| Crystal | Space group | Functional | Magnetization M [μB/atom] |
|---|---|---|---|
| RuNiCu | P4mm, no. 99 | PBEsol | 0.07 |